Computed values

polar orthorhombic (Pca21) Hf0.25Zr0.75O2 with Si on 3.12% of the cation sites, stress-free, one quasi-random Zr24Hf7SiO64 cell; r2SCAN+rVV10; volume per cation 33.61 Å³; mean displacement of the anions along the polar axis from the cubic fluorite positions 0.259 Å
fluorine substituting for oxygen in amorphous indium zinc oxide with In:Zn = 2:1, mean over 3 sites with 4 In around the replaced O; HSE06 (remark: a learned potential made the glass; not checked against measurements; the sites that gave a value needn't be typical; some of the neutral vacancies are shallow in r2SCAN, and may ionise in a larger cell); Fermi level, counted upwards from the conduction band minimum, at which the ion takes two electrons and parts into a neutral O vacancy and a distant ion (charge +1) 0.76 eV